HfF4(s) (space group C2/c), etch reaction HfF4(s) + 3 iPrOH(g) → HfF(OiPr)3(g) + 3 HF(g) by RPBE//r²SCAN+rVV10 (remark: only r2SCAN+rVV10 has a lab check's verdict) -> overall reaction energy per atom removed 2.04 eV
fluorinated m-ZrO2(-111) with 18.0 F/nm², reaction Zr* + 4 F* + NH3(g) → Zr vacancy + ZrF4(NH3)(g) at a top Zr atom (originally bonded to 6 F; already out on the surface, 6.4 Å from its lattice site), surface: rebuilt, cell area: 1.33 nm² by HSE06-D3(BJ)//r²SCAN+rVV10 (remark: not checked against measurements; the surface has many rebuilt forms, and lower ones may exist; the surface is metastable, as it has a lower form) -> overall reaction energy per atom removed 1.46 eV